Simulation summary

vacancy-ordered double perovskite cesium hexabromopalladate(IV) [Fm3̄m] by rev-vdW-DF2 => magnetization M 0.0 μ_B/atom
SnCl3 [C2] by r²SCAN+rVV10 => magnetization M 0.0 μ_B/atom